{"formula": "CoCuAl3 intermetallic", "sg": "P3m1, no. 156", "case": "(11-20) face, 4.0 Å thick layer", "xc": "LDA", "DOS near E_F (about ±0.2 eV) [states/eV per atom]": 0.784}
{"formula": "WSi2", "case": "(101) film, about 9 Å thick", "xc": "r2SCAN", "DOS near E_F (about ±0.2 eV) [states/eV per atom]": 0.407}